Simulation summary

According to transition-state theory on r2SCAN+rVV10, Mo/Nb(2 ML)/Ta(110) (single adatom, pseudomorphic film) (remark: not checked against measurements; the added element's arrangement is assumed) has a jump rate per path along the easiest diffusion direction at 25 °C of 1.2e+06 s⁻¹, a jump rate per path along the easiest diffusion direction at 100 °C of 2.1e+07 s⁻¹, a jump rate per path along the easiest diffusion direction at 250 °C of 5.5e+08 s⁻¹ and a jump rate per path along the easiest diffusion direction at 400 °C of 3.3e+09 s⁻¹.
According to transition-state theory on RPBE with r2SCAN+rVV10's prefactor, a lone Ta ad-atom directly on TiN(100), with no layer in between (remark: the same calculation in r2SCAN+rVV10 missed its lab check on barriers; the program warned about an electronic state) has a jump rate per path along the easiest diffusion direction at 25 °C of 320000 s⁻¹, a jump rate per path along the easiest diffusion direction at 100 °C of 7.1e+06 s⁻¹, a jump rate per path along the easiest diffusion direction at 250 °C of 2.4e+08 s⁻¹ and a jump rate per path along the easiest diffusion direction at 400 °C of 1.7e+09 s⁻¹.